| Compound | Symmetry | Case | observed | Method | Remark | Result |
|---|---|---|---|---|---|---|
| Mg3RhAg2 | P-3m1 | neutral Rh vacancy, 48-atom cell | - | r2SCAN meta-GGA | - | average outward displacement of the defect's nearest neighbors 0.029 Å; largest displacement of a host atom 0.051 Å |
| MgZr2N3 | Pnma | - | - | HSE06 hybrid DFT | - | average DOS within approximately ±0.4 eV of the Fermi level 0.140 states/eV per atom |
| PdSe2 | Pbca | - | - | PBEsol+DMFT | - | max. long-lived d moment (PM state) 0.076 μB; largest instantaneous d-electron local moment 0.896 μB |
| HfSn3S4Se2Te2 | Cm | - | - | DFT-LDA | - | average DOS within approximately ±0.4 eV of the Fermi level 0.273 states/eV per atom |
| RuRhCo3 | Cm | - | - | r2SCAN meta-GGA | - | mean Co–neighbor distance (12 nearest neighbors) 2.594 Å |
| post-perovskite CaSnO3 | - | (110) facet, 12.0 Å film | bulk CaSnO3 (perovskite, Pnma): optical gap = 4.44 eV | optB86b-vdW | - | computed bandgap energy 1.73 eV |
| MnCoO4 | Imma | - | - | r2SCAN meta-GGA | - | volume 10.4 A^3/atom |
| Mg2Cd3Se3Te2 | R3m | - | - | r2SCAN+rVV10 | - | effective mass of electrons 0.13 mₑ |
| In3Al3P2As4 | P3m1 | neutral As-on-In antisite defect (As(In)) (site 2 of 3), 48-atom cell, from the pure elements | - | DFT (PBEsol) | - | E_f 1.52 eV |
| CuZn2Al | - | (100) thin film, about 9 Å thick (on the ordered crystal's own axes), with Ga for the outermost Al | - | r2SCAN meta-GGA | doubtful | average DOS within approximately ±0.2 eV of the Fermi level 0.287 states/eV per atom |
| Sc4GeCBi | P21/m | Sb-for-Bi substitution (Sb(Bi)), 1 in 4 | - | r2SCAN meta-GGA | - | lattice parameter along the a axis 6.240 Å; unit cell dimension b 6.253 Å; unit cell dimension c 7.922 Å; mean dopant–neighbour distance over the 9 closest atoms 3.058 Å; lattice volume change on a per-atom basis -0.548 % |
| La4CoCl5 | C2/m | neutral Cl-site vacancy (V(Cl)) (site 1 of 3), 30-atom cell | - | HSE06 hybrid DFT | - | computed largest energy gap near the Fermi level 0.453 eV; computed energy gap between occupied and unoccupied states 0.000 eV |